CaLaS2 [R-3m]
functional: HSE06
remark: doubtful: it includes the strain energy of another functional's geometry
ΔHf: -2.28 eV per atom

SiC [P-6m2], uniaxially strained by -3% along [0001]
functional: MS1
calculated minimum direct band gap: 2.147 eV
experiment: unstrained SiC (cubic, F-43m): smallest direct gap 6.0 eV (300 K)

Cd3MgSe4 [R3m]
functional: PET-OMat-S (machine-learned potential)
minimum optical phonon frequency ω_min at the Γ point (imaginary modes negative): 28.79 cm⁻¹

FeSi-type RuSi [P213], +1.5% uniaxial strain along [001]
functional: r²SCAN
remark: without LO-TO splitting
top zone-centre optical mode: 445 cm⁻¹

Ca6ZrSe8 [Fm-3m]
functional: DSH
calculated E_gap: 3.23 eV

Ga2ScAsS3 [Cm]
functional: r²SCAN
ΔHf: -1.01 eV per atom

LaTaN2Se [P4mm]
functional: GGA-PBEsol
ΔHf: -1.46 eV per atom

LiPbIrH6 [F-43m]
functional: r2SCAN+rVV10
remark: doubtful
hole eff. mass (directional harmonic avg.): 1.862 m_e

Mg2CdHgS2Se2 [Pmm2]
functional: HSE06
mass per unit volume: 4.681 g cm⁻³
mean nearest-neighbor separation: 2.520 Å
cell parameter a: 4.194 Å
b lattice parameter: 8.413 Å
c-axis lattice parameter: 5.868 Å
average distance between Cd and its 4 nearest neighbours: 2.600 Å

Bi2Te3 [R-3c]
functional: GGA-PBEsol
calculated minimum direct band gap: 0.687 eV
experiment: Bi2Te3 (R-3m): smallest direct gap 0.18 eV

ilmenite-type ZnSnO3, uniaxially strained by +3.6% along [0001]
functional: HSE06+BSE
589 nm refractive index with excitonic contributions included: 2.081

Ti2TaW5 [C2/m], ε_biax = +3% in the (001) plane
functional: AM05
average DOS within approximately ±0.2 eV of the Fermi level: 0.857 states/eV per atom